At the r2SCAN on HSE06 geometries level, a hafnium atom occupying a germanium lattice site next to a hafnium atom occupying a germanium lattice site (Hf_Ge–Hf_Ge) in hexagonal germania (charge +1, spin 1/2, about C1 symmetry, nucleus: Ge with 4 O at 1.73 to 1.74 Å, 3.36 Å from the atom with the most spin) (remark: a lower, rearranged state exists; the sign means little, as η is near 1) shows a germanium-73 quadrupole coupling constant (QCC) of -15.3 MHz. According to PBEsol on HSE06 geometries, Ge on Si's site next to Hf on Si's site in alpha-quartz SiO2 in P3221 (charge -1, spin 1/2, about C1 symmetry, nucleus: Ge with 4 O at 1.79 to 1.96 Å, part of the defect and with the most spin) (remark: a lower, rearranged state exists) has a germanium-73 quadrupole coupling constant (QCC) of 33.6 MHz and an integrated spin magnetization in the atom's Voronoi volume of 0.494 electrons. According to PBEsol on HSE06 geometries, a substitutional oxygen dopant next to a substitutional germanium dopant (O_C–Ge_C) in diamond (carbon) (charge +1, spin 1/2, about Cs symmetry, nucleus: Ge with 1 O at 1.77 Å and 3 C at 1.77 to 1.78 Å, part of the defect, 2.73 Å from the atom with the most spin) has a germanium-73 quadrupole coupling constant (QCC) of -149 MHz and an integrated spin magnetization in the atom's Voronoi volume of 0.013 electrons. According to r2SCAN on HSE06 geometries, a hafnium atom occupying an yttrium lattice site next to a germanium atom occupying an yttrium lattice site (Hf_Y–Ge_Y) in cubic yttria (charge -1, spin 1/2, on the Y site with 6 O at a mean 2.28 Å and the Y site with 6 O at a mean 2.28 Å, about C1 symmetry, nucleus: Ge with 2 O at 1.91 to 1.95 Å, part of the defect and with the most spin) has a germanium-73 quadrupole coupling constant (QCC) of 48.3 MHz and an integrated spin magnetization in the atom's Voronoi volume of 0.534 electrons.